compound	case	method	ΔZPE‡ [eV]
Si(001)-(2×1) with all other surface sites capped by H	reaction SiH2CH3* + H* → SiH2* + CH4(g) (elimination from an adsorbed fragment; the group's CH3 leaves with the other site's H) at neighbouring atoms of two dimers in one row (Si-SiH2CH3 and Si-H), cell cross-section 2.36 nm² parallel to the surface	r2SCAN+rVV10	-0.04